First-principles data

Calculations on Li2CuSb (space group P63/mmc) with GGA-PBEsol yield a bulk modulus B of 47 GPa.

Calculations on ZnHgSe₂ (space group P3m1, No. 156) (on the lattice of CdHgSe2) with r²SCAN (remark: doubtful: the gap is so narrow that the bands may be crossed or inverted) yield a calculated direct band gap of 0.090 eV.

When unstrained ZnO (wurtzite, P63mc) is measured, the electron mass is 0.24 m_e. Calculations on wurtzite ZnO (space group P6₃mc, No. 186) (+2.25% biaxial strain in the (0001) plane) with DFT-LDA yield an electron effective mass m* of 0.17 mₑ.

With GGA-PBEsol, we obtain for antifluorite Na₂Te (-0.8% biaxial strain in the (001) plane) an electron effective mass m* of 0.21 mₑ.